DFT results

r2SCAN+U predicts that orthorhombic Ni₂Sc₂O₅ in Cmc2₁, #36 has a calculated density of 5.21 g/cm3.
DFT-PBEsol gives Ti4CrGa14Ge in I4/m a calculated density of 7.16 g/cm3, an energy relative to competing phases of 37 meV/atom and a D(EF) of 0.41 per eV per atom.
PBEsol+DMFT at 600 K with a fixed double counting, paramagnetic predicts that trigonal NbCr₂C₂ in P3̄m1, #164 (double counting: fixed, bands: pbesol, kelvin: 600) has a gap in the paramagnetic DMFT spectral function of 0.0 eV, a mass enhancement m*/m from DFT+DMFT of 1.86, a γ per formula unit (DMFT) of 18.8 mJ/(mol K²), a maximum persistent local magnetic moment along one axis in the paramagnetic state (DMFT) of 0.85 μ_B and a largest equal-time local moment along one axis in DMFT of 2.19 μ_B.
DFT-r2SCAN gives RuSiO4 in P-421m a calculated density of 5.85 g/cm3, an energy relative to competing phases of 124 meV/atom and an E_coh per atom of 5.70 eV atom⁻¹.
r2SCAN+U predicts that Cu6FeAlRh6O15 in P3m1 has an atomic volume of 11 A^3/atom.
DFT-r2SCAN predicts that tetragonal Al₂SiSe in I4̄2d, #122 has a magnetic moment of 0.0 μ_B/atom.
DFT-r2SCAN gives hexagonal RhOCl in P6₃mc, #186 an E_form of -0.6 eV atom⁻¹.
DFT-r2SCAN predicts that monoclinic Fe₃CoRuAl₅ in Pm, #6 has a maximum atomic magnetic moment μ_max of 2.63 μ_B, a μ_0M_s of 0.56 T, an abs(P(EF)) of 38 % and a min(E_non-FM) − EFM of 17.3 meV per magnetic atom.
DFT-r2SCAN gives cubic Ta₄Co₈CuAl₃ in Pm3̄m, #221 a maximum atomic magnetic moment μ_max of 1.25 μ_B, a μ_0M_s of 0.00 T, an abs(P(EF)) of 0.00 % and a min(E_non-FM) − EFM of -7 meV per magnetic atom.
r2SCAN+rVV10 gives monoclinic NiSc₂Se₅ in C2/m, #12 a magnetic moment of 0.0 μ_B/atom.
DFT-r2SCAN predicts that hexagonal Ti₃GaB₈ in P6/mmm, #191 has a calculated density of 4.82 g/cm3, an energy relative to competing phases of 191 meV/atom, an E_coh per atom of 6.18 eV atom⁻¹ and a D(EF) of 0.20 per eV per atom.
r2SCAN+U predicts that Zn4FeScO7 in P63/mmc has a shear modulus of elasticity of 54 GPa and a Young's modulus of 147 GPa.
r2SCAN+rVV10 gives orthorhombic Ge₅Te₃ in Cmcm, #63 an E_form of 0.0 eV atom⁻¹.
DFT-r2SCAN gives Co2NiB2 in Pnnm a B0 of 264 GPa.
r2SCAN+U, by a search for non-collinear orders predicts that tetragonal Ca₂Cu₅CoO₈ in P4̄m2, #115 has a net magnetic moment (non-collinear calculation) of 0.00 μB per formula unit.
r2SCAN+rVV10 predicts that trigonal CoC in P3̄m1, #164 (remark: the magnetic order is undecided) has a maximum atomic magnetic moment μ_max of 1.96 μ_B, a μ_0M_s of 1.14 T, an abs(P(EF)) of 54 % and a min(E_non-FM) − EFM of 0.0 meV per magnetic atom.